Computed values

HSE06 run on beta-sodium metaaluminate (010) surface, top layer O, then NaAl, from the bulk band edges finished: electron affinity = 1.7 eV